First-principles data

r2SCAN predicts that a Zn atom (bonded to 5 O at 1.95 to 2.43 Å) in amorphous InGaZnO4 (cooled at 270 K/ps) (defect-free, quenched sample 4) (remark: such values missed their lab check; a learned potential made the glass) has a ⁶⁷Zn quadrupolar coupling constant C_Q of -21.7 MHz and an electric field gradient asymmetry parameter of 0.89.

rev-vdW-DF2 gives PO on the Si-terminated (111) surface of C54-phase TiSi₂ a total net Bader charge summed over the adsorbate atoms of -1.43 e, a work function shift on adsorption at 1 adsorbate per 1.36 nm² of 0.01 eV and a wavenumber of the stiffest harmonic adsorbate mode of 535 1/cm.

DD-RSH-CAM gives Ge incorporated on the Sn sublattice (GeSn) in rutile tin dioxide (remark: the carriers may be the host's own; a charge may not be stable; the host's gap may be too wide) a transition level ε(2+/1+) measured from the VBM of 1.12 eV and a transition level ε(2+/1+) measured down from the CBM of 3.02 eV.

transition-state theory on HSE06-D3(BJ)//r2SCAN+rVV10 predicts that the reaction N-H* + MoCl5 → N-MoCl4* + HCl at a full inhibitor layer of benzotriazole (bound by benzotriazole + NH2* → C6H4N3* + NH3; 3.4 per nm²), less one molecule per cell, on a-Si₃N₄ surface bearing 4.3 NH₂ groups and 4.3 NH groups per nm² (1.16 nm² slab cell, gas phase at 10 Pa) (remark: not checked against measurements; from a constrained structure, not a true saddle; its edge-sharing tetrahedra may be unusually reactive; one patch of a glass that a learned potential made; the products lie above the transition state; the slab has a lower form; with estimated vibrations) has a log10 of the net turnover frequency in s⁻¹ at 250 °C, neglecting competing reactions of 4.1, a log10 of the net turnover frequency in s⁻¹ at 400 °C, neglecting competing reactions of 4.0 and a log10 of the net turnover frequency in s⁻¹ at 550 °C, neglecting competing reactions of 3.5.